BaTh2O2N2 (space group R-3m)
functional: r2SCAN+rVV10
net magnetization: 0.00 μB/atom

Ba3CaAu2Bi2 (space group Pn-3m), no spin
functional: r2SCAN+rVV10
crystal density: 7.82 g/cc
cohesive energy: 3.65 eV atom⁻¹

Sr5CaSn3 (space group P3m1)
functional: HSE06
theoretical energy band gap: 0.91 eV

LiMn2AsS (space group P4mm)
functional: r²SCAN
largest site-resolved magnetic moment: 3.82 Bohr magnetons
μ_0M_s: 0.00 T
energy change from FM to the most stable non-FM ordering: -521 meV per magnetic atom